Simulation summary

Q: What does r2SCAN+rVV10 give for a Ta atom (in C10H31N5Ta; bonded to 5 N, and to O of the surface) of reacted Ta(NMe2)5 (turned into C10H31N5Ta (with H from the slab, on O)) on surface-hydroxylated anatase TiO2(001) (4.7 OH_t/nm²) (coverage 0.78 per nm²) (remark: the real surface's full reconstruction is left out; other products may be lower)?
A: The shortest Ta–N bond length is 2.00 Å, the length of the longest tantalum–nitrogen bond is 2.48 Å, the r(Ta_ads–O_surf) is 2.20 Å and the vertical distance above the highest heavy atom of the adsorbate-free surface is 2.5 Å.

Task: estimate the r2SCAN+rVV10 result for a surface Ta atom (bonded to 5 N, and to F of the adsorbate; 0.5 Å below the adsorbate-free surface's top heavy atom) beside reacted CF (split into C (on N and Ta) and F (on Ta)) on clean, distorted cubic TaN(100) surface (coverage 0.65 per nm²) (remark: the thin slab distorts; the surface is metastable, as it has a lower form; other products may be lower).
Answer: shortest Ta–N bond length 2.17 Å, length of the longest tantalum–nitrogen bond 2.28 Å and length of the Ta-F bond to the adsorbed species 1.91 Å